DFT results

## CSe2 (space group Pna21)
LDA results
energy difference ΔE with respect to the Pnma phase: 3.87 meV per atom